DFT results

We ran HSE06+D3 on KMo2O4F5 (Pnma) and found that its net spin moment is 0.0 Bohr magnetons per atom.
When Zr4In2C3Bi2 (P-3m1, No. 164) is calculated with r²SCAN+rVV10, the net spin moment is 0.0 Bohr magnetons per atom.
When CdSnAs4 (Pnma) is calculated with r²SCAN+rVV10, the net spin moment is 0.0 Bohr magnetons per atom.
When Y5Ni6Pd6 (Imm2) is calculated with r²SCAN (remark: the magnetic order is undecided), the net spin moment is 0.0 Bohr magnetons per atom.
When KCuGe (P213, No. 198) is calculated with r²SCAN, the net spin moment is 0.0 Bohr magnetons per atom.
When ScHfO2 (P-3m1, No. 164) is calculated with r²SCAN, the net spin moment is 0.0 Bohr magnetons per atom.
We ran r²SCAN on Sc2Se (P4/nmm, No. 129) and found that its net spin moment is 0.0 Bohr magnetons per atom.
We ran r²SCAN on AcRuO3 (Pnma, No. 62) and found that its net spin moment is 0.2 Bohr magnetons per atom.
We ran r²SCAN+rVV10 on CsBa8O8 (Cmmm, No. 65) and found that its net spin moment is 0.0 Bohr magnetons per atom.
When ThVN3 (Pm-3m, No. 221) is calculated with r²SCAN, the net spin moment is 0.0 Bohr magnetons per atom.
We ran HSE06 on VO2 (P21/c, No. 14) and found that its net spin moment is 0.3 Bohr magnetons per atom.
When Nb7MoCo8Sn8 (F-43m) is calculated with r²SCAN, the net spin moment is 0.0 Bohr magnetons per atom.
When PtSeO3 (P21/m, No. 11) is calculated with HSE06+D3, the net spin moment is 0.0 Bohr magnetons per atom.
When Na4Li2RhSb4 (P4/mnc, No. 128) is calculated with r²SCAN+rVV10, the net spin moment is 0.0 Bohr magnetons per atom.
When Sc6CrO12 (R-3, No. 148) is calculated with r²SCAN, the net spin moment is 0.0 Bohr magnetons per atom.
We ran r²SCAN+U on Sc3TaMo4O20 (P-1, No. 2) (remark: the magnetic order is undecided) and found that its net spin moment is 0.1 Bohr magnetons per atom.